Compound, Symmetry, System, Method, Migration energy for three-dimensional diffusion [eV]
monoclinic Be2Ge2AsP3, "C2, no. 5", "Be interstitial migration, ion charge: 2, path: the easiest that leads in all three directions", r²SCAN on a learned potential's paths, 0.48